Computed values

Crystal; Symmetry; Case; Theory; Remark; Result
Mn-Fe-Pt-Ni compound Mn2FePtNi8; Cm; -; HSE06; -; total magnetic moment per atom 1.43 Bohr magnetons per atom
gamma-germanium(IV) nitride; Fd-3m; substitutional Ta on the Ge site (TaGe) (4-fold site), 1 in 12; LDA; doubtful: it includes the strain energy of another functional's geometry; substitution energy -0.78 eV
Zr2AlSi2 (zirconium aluminum silicide); -; (100) thin film, about 8 Å thick (on the ordered crystal's own axes); HSE06; -; mean density of states in a window of roughly ±0.2 eV centred on E_F 0.396 states/eV per atom
Ca4Bi4O8ICl3; Cm; -; r2SCAN; -; electron band mass 0.75 m_0
La-Ag-Cu-Al compound La2Ag3CuAl4; C222; substitutional Sr on the La site (SrLa), 1 in 6; PBEsol; -; mean density of states in a window of roughly ±0.4 eV centred on E_F 0.596 states/eV per atom
Cd2HgSe2Te; Cm; neutral Hg-on-Cd antisite (next to 2 Se and 2 Te), 36-atom cell; sX-LDA; -; "calculated maximum bandgap in the neighbourhood of the Fermi energy 0.471 eV; calculated highest occupied to lowest unoccupied eigenvalue gap 0.471 eV"
SrLaAuSTe2; Cmcm; -; PBEsol; -; "transverse wave speed c_T in a polycrystalline solid 1.984 km s⁻¹; Debye temperature derived from elastic moduli 216.6 K"
spinel nickel germanate; -; substitutional Au on the Ni site (AuNi), 1 in 8; SOGGA11-X; doubtful: the moment doesn't fit the electron count, so bands are partly filled on this k-mesh; "calculated maximum bandgap in the neighbourhood of the Fermi energy 1.121 eV; calculated highest occupied to lowest unoccupied eigenvalue gap 0.000 eV; total spin moment m_s of the cell 14 μB; highest spin moment of any atom 1.761 μB"